Calculated properties

AlMo₃ (Pm-3n), O atoms randomly occupying interstitial sites, 12.0 per 100 lattice sites by GGA-PBEsol => root-mean-square displacement of atoms from their ideal lattice positions 0.21 angstrom, peak principal strain w.r.t. the perfect crystal of equal volume, any cell, error up to 2 percentage points 0.8 %, average CN (interstitial–Al) 1, average CN (interstitial–Mo) 3.5